1. scandium nickel arsenide (Sc2NiAs2) (space group P63mc, hexagonal): DFT (r2SCAN) bulk modulus 111 GPa
2. Sr5AuZn2 (space group I4/mcm): DFT (r2SCAN) bulk modulus 25 GPa
3. Ba2FeScO5 (space group Cmc21): r²SCAN+U bulk modulus 86 GPa
4. Tm-Ni-Sn compound Tm2NiSn6 (space group Cmmm, orthorhombic): DFT (r2SCAN) bulk modulus 71 GPa
5. niobium cobalt boride (Nb3CoB7) (space group Cmcm, orthorhombic): DFT (r2SCAN) bulk modulus 289 GPa
6. Ge3 Sb3 Sc10 (space group P-62m, hexagonal): DFT (r2SCAN) bulk modulus 85 GPa
7. Ba2Ag3Zn4Ga (space group P-4m2): DFT (r2SCAN) bulk modulus 51 GPa
8. C7H8CuIN2O (space group P-1, triclinic): r²SCAN+rVV10 bulk modulus 13 GPa
9. CuSc6Se3S2 (space group C2/m): DFT (r2SCAN) bulk modulus 85 GPa
10. Cu3 S3 Se1 Sn1 (space group Cm, monoclinic): DFT (r2SCAN) bulk modulus 77 GPa
11. C4H20Cl4CoN2O4 (space group P-1, triclinic): r²SCAN+U+rVV10 bulk modulus 19 GPa
12. Sr-Pd-Au compound Sr6PdAu5 (space group Cmmm, orthorhombic): DFT (r2SCAN) bulk modulus 44 GPa
13. Ba1 Mo2 O9 Te1 (space group P21, monoclinic): DFT (r2SCAN) bulk modulus 57 GPa
14. manganese zirconium telluride (Mn2ZrTe4) (space group C2/m, monoclinic): r²SCAN+rVV10 bulk modulus 46 GPa
15. SrRhCu2 (space group R-3m): DFT (r2SCAN) bulk modulus 74 GPa
16. AgBi(SO4)2 (space group R-3): DFT (r2SCAN) bulk modulus 46 GPa
17. lithium calcium manganese nitride (Li3CaMnN3) (space group R-3, rhombohedral): DFT (r2SCAN) bulk modulus 94 GPa
18. Sr3ZnCoO6 (space group C2/c): r²SCAN+U bulk modulus 126 GPa
19. BaRhIrO6 (space group P312): DFT (r2SCAN) bulk modulus 95 GPa
20. TlFe(SO4)2 (space group R-3): r²SCAN+U bulk modulus 31 GPa
21. strontium zinc silicide (SrZnSi) (space group P63/mmc, hexagonal): DFT (r2SCAN) bulk modulus 55 GPa
22. La-Pt-Ga compound LaPtGa5 (space group P4/mmm, tetragonal): DFT (r2SCAN) bulk modulus 85 GPa
23. O1 P1 Y1 Zn1 (space group P4/nmm, tetragonal): DFT (r2SCAN) bulk modulus 88 GPa
24. Mn-Al compound MnAl4 (space group Cm, monoclinic): DFT (r2SCAN) bulk modulus 92 GPa